Q: What does BEEF-vdW give for monoclinic Y<sub>6</sub>CSe<sub>3</sub>S<sub>2</sub> (C2/m, No. 12) (remark: doubtful: it includes the strain energy of another functional's geometry)?
A: The E<sub>f</sub> is -1.73 eV per atom.

Task: estimate the HSE06 result for monoclinic SrHg<sub>2</sub>InSb (C2/m, No. 12) (remark: doubtful: it includes the strain energy of another functional's geometry).
Answer: E<sub>f</sub> -0.42 eV per atom